{"formula": "VCr₃Na₄Se₈", "sg": "R3̄m", "xc": "r2SCAN shifted to the HSE06 gap", "birefringence at 589 nm": 0.345}
{"formula": "Ba₇BiB₆O₁₈", "sg": "R3̄", "xc": "r2SCAN shifted to the HSE06 gap", "birefringence at 589 nm": 0.077, "onset of direct absorption at 1 per μm [eV]": 1.15}